Calculations on In3NAs2 (P3m1) (at 2 GPa) with MACE-MPA-0 (machine-learned potential) yield a volume per atom of 23.9 Å^3/atom.